According to DFT (LDA), a (11-20)-oriented surface of CaAuAs [P63mc] (8.8 Å thick) has an E_vac − E_CBM of 3.95 eV. According to vdW-DF-C09, a free-standing 2D crystal of pyrophyllite dehydroxylate (Al2Si4O11) (2 monolayers) has an E_vac − E_CBM of 2.41 eV.